Compound & Symmetry & Case & Theory & Remark & Result \\
\hline
HfGeO4 & P21212 & - & r²SCAN & - & formation energy -2.79 eV per atom \\
orthorhombic Fe2Co3Pt3 & Pmmm & substitutional Cu on the Fe site, 1 in 8 & GGA-PBEsol & - & substitution energy 0.56 eV \\
rhombohedral BaTiH4 & R-3m & neutral Ba vacancy, 42-atom cell, from the pure elements & SevenNet-0 (machine-learned potential) & doubtful: the cells may differ in a second way, such as a distortion that only some of them made, so their differences needn't come from the stated change & formation energy -1.67 eV \\
L12 PtCu3 & - & substitutional Be on the Cu site, 1 in 24 & MACE-MPA-0 (machine-learned potential) & - & substitution energy -0.58 eV \\
monoclinic CsRb2Cr3Se6 & Cm & - & r²SCANh & - & magnetic moment 0.75 μB per atom \\
cubic ScTaRuIr & F-43m & neutral Ru-on-Sc antisite defect, 32-atom cell & r²SCAN & - & mean outward shift of the defect site's first shell of neighbours 0.086 Å; largest shift of a host atom 0.174 Å \\
monoclinic Cd3ZnS3Se & Cm & (010) facet, 4.1 Å film & HISS & - & ionization energy 7.08 eV \\
AlB2-type vanadium diboride & - & (10-11) facet, 15.6 Å film & PBEsol+DMFT & - & largest lasting moment of a d shell in the paramagnet 0.196 μB; largest instantaneous moment of a d shell 1.780 μB; mass enhancement of the quasiparticles 1.190 \\
LaAuS2 & Pc & neutral S interstitial, 32-atom cell & r²SCAN & - & theoretical widest gap near the Fermi level 2.086 eV; theoretical gap between filled and empty levels 2.086 eV \\
orthorhombic FrAgS & Cmcm & (100) facet, 10.7 Å film & r²SCAN+SOC & - & theoretical band gap 2.09 eV \\
tetragonal Mg2ScCu & I4/mmm & (100) facet, 11.1 Å film & vdW-DF3-opt2 & doubtful: it includes the strain energy of another functional's geometry & surface energy 1.14 J/m² \\
trigonal BaRu2O6 & P-31m & (11-20) facet, 7.9 Å film & r²SCAN & - & work function 5.04 eV \\
monoclinic La3BiTe2 & C2/m & - & r²SCAN & - & lattice constant a 8.031 Å; lattice constant b 13.87 Å; lattice constant c 4.642 Å; density 6.935 g/cm³; mean distance to the nearest neighbour 3.274 Å; mean distance from La to its 6 nearest neighbours 3.276 Å \\
tetragonal SrAgAl6 & P4/mmm & neutral Ag vacancy, 32-atom cell & r²SCAN & - & density of states within about 0.4 eV of the Fermi level 0.275 states/eV per atom \\
RbMnAs & P4/nmm & neutral Rb vacancy, 24-atom cell & PBEsol+DMFT & - & largest lasting moment of a d shell in the paramagnet 3.301 μB; largest instantaneous moment of a d shell 3.521 μB \\
orthorhombic VTe5 & Cmcm & atomically thin sheet, 1 layer & rVV10 & - & cleavage energy 0.34 J/m² \\